DFT results

With rev-vdW-DF2 on r2SCAN+rVV10 geometries, we obtain for single Pt atom on freestanding h-BN monolayer with a 21.8° tilt grain boundary of pentagon-heptagon (5-7) pairs containing B-B bonds (remark: not checked against measurements) an out-of-plane diffusion barrier across the sheet from the top side, from the landing site of 3.30 eV and a through-layer migration barrier for an atom landing on the lower face, relative to its landing site of 3.31 eV. Calculations on one Zr atom on unsupported 1H-MoS2 monolayer with three S columns removed around a single ring with HSE06+rVV10 on r2SCAN+rVV10 geometries (remark: not checked against measurements; assumes that the spin changes freely; leaving the opening costs more) yield a permeation barrier across the sheet, referenced to the landing site of 2.27 eV. With RPBE on r2SCAN+rVV10 geometries, we obtain for Ag/1H-WS2 free-standing monolayer with two adjacent top-face S monovacancies (one Ag atom) (remark: not checked against measurements) an out-of-plane diffusion barrier across the sheet from the top side, from the landing site of 6.35 eV and a through-layer migration barrier for an atom landing on the lower face, relative to its landing site of 5.20 eV. With r2SCAN+rVV10, we obtain for lone Sb atom on a substrate-free pristine GaSe single layer (remark: not checked against measurements; assumes that the spin changes freely) a permeation barrier across the sheet, referenced to the landing site of 1.18 eV. Calculations on single Al atom on freestanding h-BN monolayer with a 21.8° tilt grain boundary of pentagon-heptagon (5-7) pairs containing B-B bonds with rev-vdW-DF2 on r2SCAN+rVV10 geometries (remark: not checked against measurements) yield an out-of-plane diffusion barrier across the sheet from the top side, from the landing site of 3.25 eV and a through-layer migration barrier for an atom landing on the lower face, relative to its landing site of 3.00 eV. Calculations on a single Co adatom on free-standing monolayer h-BN with one B monovacancy under 2% biaxial tensile strain with HSE06+rVV10 on r2SCAN+rVV10 geometries (remark: not checked against measurements; leaving the opening costs more) yield a permeation barrier across the sheet, referenced to the landing site of 0.13 eV. Calculations on one Sr atom on free-standing monolayer 1H-TaS2 with one S vacancy in the upper face with r2SCAN+rVV10 on rev-vdW-DF2 geometries (remark: not checked against measurements; noisy, as this method makes the sheet falsely magnetic) yield an out-of-plane diffusion barrier across the sheet from the top side, from the landing site of 5.87 eV and a through-layer migration barrier for an atom landing on the lower face, relative to its landing site of 5.86 eV. Calculations on single Cr atom on unsupported graphene with a six-carbon hole (one ring) functionalized with F, one per rim atom on all 6 rim atoms with rev-vdW-DF2 on r2SCAN+rVV10 geometries (remark: not checked against measurements; a trap on the path costs more to leave) yield a permeation barrier across the sheet, referenced to the landing site of 0.59 eV. With rev-vdW-DF2 on r2SCAN+rVV10 geometries, we obtain for one V atom on unsupported monolayer h-BN with a di-vacancy defect (remark: not checked against measurements; leaving the opening costs more) a permeation barrier across the sheet, referenced to the landing site of 0.59 eV. With HSE06+rVV10 on r2SCAN+rVV10 geometries, we obtain for lone manganese adatom on suspended monolayer graphene with a carbon monovacancy (remark: not checked against measurements; leaving the opening costs more) a permeation barrier across the sheet, referenced to the landing site of 2.83 eV. Calculations on Ti adatom on pristine freestanding monolayer h-BN with rev-vdW-DF2 on r2SCAN+rVV10 geometries (remark: not checked against measurements; assumes that the spin changes freely) yield a permeation barrier across the sheet, referenced to the landing site of 4.29 eV. With RPBE on r2SCAN+rVV10 geometries, we obtain for lone Y atom on a substrate-free pristine InSe single layer (remark: not checked against measurements; a trap on the path costs more to leave) a permeation barrier across the sheet, referenced to the landing site of 1.82 eV.